Calculated properties

According to r²SCAN, Sr2Pd3Ga9 in C2/c has a n(Pd 4d) per atom summed over filled states of 9.2, a band center ε_4d − EF of occupied Pd states of -3.82 eV, a n(Ga 4s) per atom summed over filled states of 1.2, a band center ε_4s − EF of occupied Ga states of -6.28 eV, a n(Ga 4p) per atom summed over filled states of 2.1 and a band center ε_4p − EF of occupied Ga states of -3.46 eV.